Calculated properties

formula  system  functional  remark  result
α-cristobalite SiO2(101) surface with 4.9 single silanols/nm²  etch step (*O)3GeF + HCl(g) → (*O)2GeClF + *OH (HCl breaking the Ge-O back bond; Ge in place of the reacting Si atom), 1.63 nm² supercell  rev-vdW-DF2//r2SCAN+rVV10  r2SCAN+rVV10 missed its lab check on barriers  Ea (from the adsorbed state) 0.78 eV; energy of the transition state with respect to the infinitely separated reactants 0.52 eV; reverse barrier 0.48 eV; largest energy rise from any state to a later one on the reaction profile (overall barrier) 0.78 eV
H-terminated Si(110) (one H per surface Si atom)  etch step H2O2(g) → H2O (near the surface, with no covalent bond to it) + O (on the site's own Si and its neighbour Si), with the surface's Si-Si parted (the first reaction of H2O2 near the Si-Si back bond of (*Si)(*SiH)2Si(OH)), 1.25 nm² supercell  r2SCAN+rVV10  this method missed its lab check on barriers; another bond may react more easily  Ea (from the adsorbed state) 0.71 eV; energy of the transition state with respect to the infinitely separated reactants 0.29 eV; reverse barrier 5.58 eV
stepped Si(001)-(2×1) (rebonded SB steps, otherwise clean)  reaction H* + H* → H2(g) (recombinative desorption) at two neighbouring rebonded atoms at a step's foot (Ge-H and Ge-H), surface cell area 4.73 nm²  rev-vdW-DF2//r2SCAN+rVV10  r2SCAN+rVV10 missed its lab check on barriers; a structure isn't fully relaxed; the steps were kept buckled, though a level form with spins is lower in some methods  activation energy 1.30 eV; barrier for the back reaction of the adsorbed products 0.29 eV
F-terminated m-HfO2(-111) (18.3 F nm⁻²)  etch step *HfF5 + HCl(g) → *HfF5-Cl + H (on 1 F) (HCl splitting its H-Cl bond), surface unit cell of 1.31 nm²  rev-vdW-DF2//r2SCAN+rVV10  not checked against measurements; the surface is metastable, as it has a lower form  Ea from the adsorbed state 0.80 eV; ETS − E_separated reactants 0.55 eV; effective activation energy Ea,eff (largest uphill climb from any state to a later one) 0.80 eV
β-Si3N4(0001) surface with 6.0 NH2 groups and 6.0 NH groups per nm²  etch step (*N)2(*NH)Si(OH) + HF(g) + H2O(g) → (*N)2(*NH)SiF + H2O(g) + H2O(g) (HF replacing OH, with H2O as the proton's relay), 1.50 nm² supercell  r2SCAN+rVV10  this method missed its lab check on barriers; a higher saddle may lie on the way  Ea (from the adsorbed state) 1.61 eV; energy of the transition state with respect to the infinitely separated reactants 0.24 eV; transition-state energy relative to the adsorbed products 1.61 eV
bare (0001) face of ruthenium  reaction toluidine → C7H8N* + H* (by C-H scission; toluidine = p-toluidine), 1.01 nm² surface unit cell  rev-vdW-DF2//r2SCAN+rVV10  r2SCAN+rVV10 missed its lab check on barriers  activation barrier relative to the adsorbed state 0.79 eV; energy of the transition state with respect to the separated reactants -2.35 eV